{"compound": "CuMg₃O₄", "space_group": "No. 65", "method": "r²SCAN", "density [g/cm³]": 4.44}
{"compound": "Zr₂SiAsS₂", "space_group": "No. 115", "method": "r²SCAN", "quadrupole coupling size (S) [MHz]": 3.93, "highest NQR line (S) [MHz]": 1.98}